Crystal  System  Theory  E_vac − E_F [eV]
Zr6Ga2Al  (10-10) film, about 13 Å thick (on the ordered crystal's own axes)  DFT (PBEsol)  3.78